DFT results

Formula, Symmetry, Case, Method, Surface energy σ [J m⁻²]
monoclinic Cu1 O5 Se2(310) surface, "C2/c, monoclinic", "terminated by Se (out of SeO2) over 3 O, 2 O (out of SeO2) and Cu2Se2", r2SCAN+rVV10, 0.35
TaNbC2, R-3m, "(0001) surface, ending in half a plane of Nb over C", r2SCAN meta-GGA, 3.45
DySb, Fm-3m, "(111) surface, ending in half a plane of Sb over Dy", r2SCAN+rVV10, 1.69
orthorhombic Gd4 Ge1 O8(110) surface, "Pnma, orthorhombic", "terminated by Gd over O, O, O, 2 O, Gd, GdO, Ge, GdO, O, O, GdO, Ge, GdO, Gd, 2 O, O, O, O, Gd, Gd, O, O, O, 2 O and Gd", r2SCAN meta-GGA, 1.36
nevskite (BiSe), -, "(0001) facet, terminated by Se over Bi, Se, Bi, Se and Bi", r2SCAN+rVV10, 0.15
orthorhombic strontium indium oxide (SrIn2O4), "Pnma, orthorhombic", "(001) facet, terminated by O over O and Sr", r2SCAN meta-GGA, 1.23
monoclinic B1 I1 N2 Sr2(001) surface, "P2_1/m, monoclinic", terminated by N over B, r2SCAN meta-GGA, 0.47
monoclinic platinum germanide (Pt3Ge), "C2/m, monoclinic", "(110) facet, terminated by Pt2Ge over Pt", r2SCAN meta-GGA, 1.34
monoclinic B2 Ba2 Mg1 S6(20-1) surface, "C2/m, monoclinic", terminated by S over B, r2SCAN meta-GGA, 0.48
orthorhombic barium antimonide (Ba5Sb4), "Cmce, orthorhombic", "(201) facet, terminated by half a layer of Ba over Ba and 2 Sb", r2SCAN+rVV10, 0.77
orthorhombic TmCd3 intermetallic, "Cmcm, orthorhombic", "(110) facet, terminated by Cd over Cd and Cd", r2SCAN meta-GGA, 0.83
Cu2ZrIn, Fm-3m, "(100) surface, ending in half a plane of Cu over ZrIn", r2SCAN meta-GGA, 1.75
hexagonal zirconium aluminum carbide (Zr5Al3C), "P6_3/mcm, hexagonal", "(10-11) facet, terminated by half a layer of ZrAl over ZrAl and Zr", r2SCAN meta-GGA, 2.00
tetragonal Al1 Ba1 F1 O4 Sr2(112) surface, "I4/mcm, tetragonal", terminated by half a layer of Ba2Sr2O2 over 2 O, r2SCAN meta-GGA, 1.04
tetragonal gadolinium ruthenium phosphide (GdRu2P2), "I4/mmm, tetragonal", "(001) facet, terminated by half a layer of Gd over P", r2SCAN meta-GGA, 1.22
CrB-type ZrPd(021) surface, -, terminated by Pd over Zr, r2SCAN meta-GGA, 2.14